Computed values

| Formula | Space group | Method | Remark | Result | measured |
|---|---|---|---|---|---|
| Sr5Zn2Sn5 | C2/m | r²SCAN | - | interband ε2 (3 eV) 8.4; interband ε2 (5 eV) 5.1 | - |
| V6MnNi | Pm-3 | r²SCAN | - | colour CIELAB (L*) 85; colour CIELAB (a*) 0.00; colour CIELAB (b*) 7; colour CIELAB (C*) 7 | - |
| Cs3Pd2Br7 | I4/mmm | r2SCAN+rVV10 | - | energy above hull 2 meV/atom; cohesive energy 3.07 eV/atom; density 5.04 g/cm³ | - |
| lithium selenate | R-3 | r²SCAN | - | elastic constant (C15) -0.9 GPa | - |
| C22H24Er2O16 | P-1 | r2SCAN+rVV10 | - | electron mass within layers 19 m_e; electron density of states mass 10 m_e; effective density of conduction states at 300 K 8e+20 per cm³; distance to the next conduction band 0.12 eV; hole mass 6.1 m_e; hole mass within layers 4.1 m_e | - |
| C24H31KN4O16 | P-1 | r2SCAN+rVV10 | - | mean Bader charge (K) 0.90 e; mean Bader charge (C) 0.37 e; mean Bader charge (O) -0.83 e; mean Bader charge (N) 0.33 e; mean Bader charge (H) 0.07 e | - |
| CsK2Te2 | P21/m | r2SCAN+rVV10 | - | field gradient Vzz (Cs) 3.83 ×10²¹ V/m²; field gradient's asymmetry (Cs) 0.32; quadrupole coupling size (Cs) 0.318 MHz; highest NQR line (Cs) 0.067 MHz | - |
| Ba3In2Ge2 | Immm | r²SCAN | - | elastic constant (C11) 80.1 GPa; elastic constant (C12) 14.7 GPa; elastic constant (C13) 17.9 GPa; elastic constant (C22) 56.8 GPa; elastic constant (C23) 21.2 GPa; elastic constant (C33) 66.9 GPa | - |
| Y3AuAl3Sn2 | P-62m | r²SCAN | - | electrons per atom (filled shells, Sn 5s) 1.2; band centre from the Fermi level (filled shells, Sn 5s) -8.16 eV; electrons per atom (filled shells, Sn 5p) 3.0; band centre from the Fermi level (filled shells, Sn 5p) -2.98 eV | - |
| Cs2Ca3F8 | C2/m | HSE06 | - | calculated band gap 8.06 eV | - |
| Rb6AuBr2Cl3 | C2/m | r2SCAN+rVV10 | - | mean Bader basin volume (Rb) 29.2 Å³; mean Bader basin volume (Au) 51.3 Å³; mean Bader basin volume (Br) 48.0 Å³; mean Bader basin volume (Cl) 40.5 Å³ | - |
| KBa3NbO6 | R-3c | r2SCAN + spin-orbit coupling | - | valence spin splitting 0.00 meV; valence spin splitting coefficient α 0.00 eV Å; conduction spin splitting 0.00 meV; conduction spin splitting coefficient α 0.00 eV Å | - |
| NiCuP | F-43m | r²SCAN | - | permittivity at 633 nm (ε1) -3.6; permittivity at 633 nm (ε2) 4.7 | - |
| V2Ni6Ir | C2/m | r²SCAN | - | field gradient Vzz (V) 0.48 ×10²¹ V/m²; field gradient's asymmetry (V) 0.88; quadrupole coupling size (V) 0.608 MHz; highest NQR line (V) 0.119 MHz | - |
| Cs3Rb3MnCl8 | R-3m | r2SCAN+U+rVV10 | - | formation energy -2.10 eV per atom | - |
| YFe2Ga3 | Cmcm | r²SCAN | - | states at the Fermi level per eV per atom of its element (Y 4d) 0.49; states at the Fermi level per eV per atom of its element (Fe 3d) 0.79; states at the Fermi level per eV per atom of its element (Ga 4s) 0.022; states at the Fermi level per eV per atom of its element (Ga 4p) 0.19 | - |
| trivanadium pentoxide | P-1 | HSE06 | - | calculated band gap 1.78 eV | V3O5 (semiconducting low-temperature phase, P2/c): optical gap 0.62 eV (single crystal, 296 K, direct-transition plot, approximate, reflectance) |
| Sr2RhPd4Sb3 | P-4m2 | r²SCAN | - | field gradient Vzz (Sr) -1.26 ×10²¹ V/m²; field gradient's asymmetry (Sr) 0.59; quadrupole coupling size (Sr) 9.27 MHz; highest NQR line (Sr) 1.50 MHz; field gradient Vzz (Rh) -0.68 ×10²¹ V/m²; field gradient's asymmetry (Rh) 0.00 | - |
| Cs2Cu2NpSe4 | C2/m | r2SCAN+rVV10 | - | distance to the next valence band of its spin 0.03 eV | - |
| Rh2PtIn | I4/mmm | r²SCAN | - | formation energy -0.26 eV per atom | - |
| Eu3Ni13B2 | P6/mmm | r²SCAN | metallic, and in good metals electrons carry most of the heat | bulk over shear modulus 2.09; longitudinal sound speed 5.20 km/s; transverse sound speed 2.81 km/s; mean sound speed 3.14 km/s; Debye temperature 398 K; minimum lattice thermal conductivity 1.1 W/(m K) | - |
| CaGa2Al4 | P4_2/mnm | r²SCAN | - | field gradient Vzz (Ca) 0.42 ×10²¹ V/m²; field gradient's asymmetry (Ca) 0.06; quadrupole coupling size (Ca) 0.419 MHz; highest NQR line (Ca) 0.090 MHz; field gradient Vzz (Ga) -1.14 ×10²¹ V/m²; field gradient's asymmetry (Ga) 0.34 | - |
| MgNi7 | Fm-3m | r²SCAN | - | formation energy 0.00 eV per atom | - |
| Cs2GaH3P4O14 | P2_1/c | r²SCAN | - | field gradient Vzz (Cs) -4.97 ×10²¹ V/m²; field gradient's asymmetry (Cs) 0.32; quadrupole coupling size (Cs) 0.412 MHz; highest NQR line (Cs) 0.087 MHz; field gradient Vzz (Ga) 1.32 ×10²¹ V/m²; field gradient's asymmetry (Ga) 0.46 | - |